DFT results

We ran r2SCAN+rVV10 on Pb6 Se5 (space group C2/m, monoclinic) (remark: has imaginary modes; may be too low, without LO-TO splitting) and found that its highest phonon frequency is 159 cm-1.
When La1 Pt1 Si2 (space group Cmcm, orthorhombic) is calculated with DFT-r2SCAN, the superconducting gap is 0.022 meV, the London penetration depth is 50 nm, the coherence length is 5000 nm, the Sommerfeld coefficient with phonon enhancement is 4.0 mJ/(K² mol of formula units), the states of both spins at Fermi level is 0.31 per eV per atom and the plasma energy is 4.6 eV.
When perovskite LaNiO3 (space group R-3c, rhombohedral) is calculated with r2SCAN+U (remark: without LO-TO splitting), the highest zone-center phonon is 577 cm⁻¹.
When Ni2 O6 Sb1 Y1 (space group R3, rhombohedral) is calculated with r2SCAN+U, the magnetic moment is 0.0 μB per atom.